DFT (r2SCAN) run on Si8C7Ge [No. 6], under uniaxial strain of -1.2% in the [001] direction finished: D(E) averaged from about 0.4 eV below to about 0.4 eV above EF = 0.063 states/eV per atom, energy relative to the unstrained structure = 2.223 meV/atom, tension-positive uniaxial stress = -5.246 GPa
DFT (LDA) run on GeSi3C3Sn [No. 6], under uniaxial strain of +0.75% in the [001] direction finished: D(E) averaged from about 0.4 eV below to about 0.4 eV above EF = 0.100 states/eV per atom, energy relative to the unstrained structure = 0.654 meV/atom, tension-positive uniaxial stress = 2.040 GPa
DFT-PBEsol run on V2Ti3ZrN6 [No. 25], +0.8% biaxial strain parallel to (001) finished: D(E) averaged from about 0.4 eV below to about 0.4 eV above EF = 0.587 states/eV per atom, energy relative to the unstrained structure = 2.149 meV/atom, mean in-plane stress σ∥ (positive = tensile) = 4.568 GPa
DFT-PBE run on Ni2CoRuSi8 [No. 99], +1% biaxial strain parallel to (001) finished: D(E) averaged from about 0.4 eV below to about 0.4 eV above EF = 0.305 states/eV per atom, energy relative to the unstrained structure = 1.436 meV/atom, mean in-plane stress σ∥ (positive = tensile) = 1.529 GPa
DFT-PBE run on VNb5Ta2N8 [No. 156] finished: D(E) averaged from about 0.4 eV below to about 0.4 eV above EF = 0.412 states/eV per atom
DFT-PBE run on MgFeO2 [No. 12] (remark: not the ground state; doubtful) finished: D(E) averaged from about 0.4 eV below to about 0.4 eV above EF = 0.550 states/eV per atom
DFT (r2SCAN) run on Al6Cu3IrRu4 [No. 38], strained +1.5% in shear between [001] and [010] finished: D(E) averaged from about 0.4 eV below to about 0.4 eV above EF = 0.451 states/eV per atom, energy relative to the unstrained structure = 0.566 meV/atom, stress in shear = 0.918 GPa
revPBE run on RuZrHfN3 [No. 11] finished: D(E) averaged from about 0.4 eV below to about 0.4 eV above EF = 0.335 states/eV per atom
DFT (r2SCAN) run on Pt2NCl [No. 77] finished: D(E) averaged from about 0.4 eV below to about 0.4 eV above EF = 0.572 states/eV per atom
DFT-PBE run on V2NbHfO8 [No. 12], +2.4% biaxial strain parallel to (100) (remark: doubtful) finished: D(E) averaged from about 0.4 eV below to about 0.4 eV above EF = 0.499 states/eV per atom, spin polarization near EF = 98.99 %, energy relative to the unstrained structure = 11.01 meV/atom
DFT-PBE run on MoW3Si8 [No. 65], ε_biax = +1% in the (100) plane, all other strains zero (remark: doubtful: the average over energy may be far from the value at the Fermi level itself, and can even change the other way) finished: D(E) averaged from about 0.4 eV below to about 0.4 eV above EF = 0.142 states/eV per atom
DFT (r2SCAN) run on TiTa5C3Si3 [No. 8], -2.25% biaxial strain parallel to (001) finished: D(E) averaged from about 0.4 eV below to about 0.4 eV above EF = 0.378 states/eV per atom
DFT-PBEsol run on Al8Cu2PtRu [No. 21], -0.75% biaxial strain parallel to (001) finished: D(E) averaged from about 0.4 eV below to about 0.4 eV above EF = 0.423 states/eV per atom, energy relative to the unstrained structure = 1.113 meV/atom, mean in-plane stress σ∥ (positive = tensile) = -1.657 GPa
rSCAN run on Sr2Pd5Cd5 [P-6m2], +1.2% biaxial strain in the (0001) plane finished: D(E) averaged from about 0.4 eV below to about 0.4 eV above EF = 0.390 states/eV per atom
DFT-PBEsol run on ReMoS2Te2 [No. 44], ε_biax = +2% in the (001) plane, all other strains zero (remark: doubtful) finished: D(E) averaged from about 0.4 eV below to about 0.4 eV above EF = 0.408 states/eV per atom
DFT-PBEsol run on Rh3La [No. 166], at a pressure of 12 GPa finished: D(E) averaged from about 0.4 eV below to about 0.4 eV above EF = 0.888 states/eV per atom
DFT-PBEsol run on Ni2CoMn [No. 25], -3% biaxial strain parallel to (001) finished: D(E) averaged from about 0.4 eV below to about 0.4 eV above EF = 1.285 states/eV per atom, spin polarization near EF = 26.27 %, largest local spin magnetic moment μ_spin = 2.792 μB, mean in-plane stress σ∥ (positive = tensile) = -10.15 GPa
DFT-PBE run on Rh3Ir3HfAs4 [No. 38], +1% biaxial strain parallel to (100) finished: D(E) averaged from about 0.4 eV below to about 0.4 eV above EF = 0.511 states/eV per atom, energy relative to the unstrained structure = 1.640 meV/atom, mean in-plane stress σ∥ (positive = tensile) = 1.653 GPa
r2SCAN+rVV10 run on NbW3S8 [Imm2] finished: D(E) averaged from about 0.4 eV below to about 0.4 eV above EF = 0.217 states/eV per atom
DFT (LDA) run on Zn17Th2 [No. 166], lattice parameters set to Th2Co17 values finished: D(E) averaged from about 0.4 eV below to about 0.4 eV above EF = 0.185 states/eV per atom
rev-vdW-DF2 run on Mo6SbS8 [No. 148], ε_biax = +4.5% in the (0001) plane, all other strains zero finished: D(E) averaged from about 0.4 eV below to about 0.4 eV above EF = 0.515 states/eV per atom
PBE+D3(BJ) run on ReMo3S8 [No. 187], +2% biaxial strain parallel to (0001) (remark: doubtful) finished: D(E) averaged from about 0.4 eV below to about 0.4 eV above EF = 0.269 states/eV per atom, spin polarization near EF = 18.52 %, largest local spin magnetic moment μ_spin = 0.423 μB
DFT-PBE run on Ti3VO8 [No. 21] (remark: doubtful) finished: D(E) averaged from about 0.4 eV below to about 0.4 eV above EF = 0.282 states/eV per atom, spin polarization near EF = 90.74 %
PBE+D3(BJ) run on MoWTa2Se8 [No. 25], ε_biax = +3.6% in the (010) plane, all other strains zero (remark: doubtful) finished: D(E) averaged from about 0.4 eV below to about 0.4 eV above EF = 0.465 states/eV per atom